We ran revTPSS on orthorhombic W2RuNi (Pmm2) (+2% uniaxial strain along [001]) (remark: doubtful: the average over energy may be far from the value at the Fermi level itself, and can even change the other way) and found that its near-Fermi-level density of states (DOS, window half-width ≈ 0.2 eV) is 0.947 states/eV per atom.